Calculated properties

Task: estimate the ωB97X-D3(BJ) result for the gas-phase protolysis Rh(C2H4)2Cp + N2H4 → Rh(NH2NH)(C2H4)2 + CpH.
Answer: Rh-C distance (reacting bond in the first reactant) 2.20 Å, Rh-C Mayer bond order (reacting bond in the first reactant) 1.83, Hirshfeld charge on the Rh in the first reactant 0.37 e, H-N distance (reacting bond in the second reactant) 1.02 Å and H-N Mayer bond order (reacting bond in the second reactant) 0.99

Task: estimate the ωB97X-D3(BJ) result for the product-complex minimum on the gas-phase potential energy surface for the protolysis Rh(CH$_2$CHCH$_2$)$_3$ + CH$_3$OH → Rh(CH$_2$CHCH$_2$)$_2$(CH$_3$O) + CH$_3$CHCH$_2$ (multiplicity: singlet).
Answer: Rh-C distance (bond that the reaction breaks) 2.46 Å, Rh-C Mayer bond order (bond that the reaction breaks) 0.61, H-O distance (bond that the reaction breaks) 2.48 Å, H-O Mayer bond order (bond that the reaction breaks) 0.00, Rh-O distance (bond that the reaction forms) 2.08 Å and Rh-O Mayer bond order (bond that the reaction forms) 0.59

Q: What does ωB97X-D3(BJ) give for an intermediate of the gas-phase silylation Rh(cod)Cp + SiH4 → Rh(SiH3)(cod) + CpH (singlet, whose only reacting bonds are the old Rh-C and the new Rh-Si; cod: 1,5-cyclooctadiene)?
A: The Rh-C distance (bond that the reaction breaks) is 2.15 Å, the Rh-C Mayer bond order (bond that the reaction breaks) is 1.03, the H-Si distance (bond that the reaction breaks) is 2.15 Å, the H-Si Mayer bond order (bond that the reaction breaks) is 0.21, the Rh-Si distance (bond that the reaction forms) is 2.28 Å and the Rh-Si Mayer bond order (bond that the reaction forms) is 0.91.

Q: What does ωB97X-D3(BJ) give for gaseous Rh(CO)4⁺ (singlet, cation of: tetracarbonylrhodium)?
A: The Rh-C distance (center to ligand) is 1.975 Å, the smallest C-Rh-C angle is 90 degrees and the largest C-Rh-C angle is 180 degrees.